formula & space group & system & method & remark & frequency up to which the spectral thermal conductivity integrates to 50% of κ_lat [THz] & mean free path below which phonons carry 50% of the heat [nm] \\
\hline
3C-SiC & F-43m & Mo on C's site, charge +2, Mo relaxed off the site, no free-carrier scattering, 1e20 defects/cm³, 300 K, relaxation-time approximation & PBEsol (partly with r²SCAN force constants) + T-matrix and Boltzmann transport & the same calculation in r2SCAN missed its lab check on dopants that give free carriers; the defect's scattering is probably a little low; may not be converged in the phonon mesh; from a small supercell, whose images affect the defect strongly & 1.8 & 2400 \\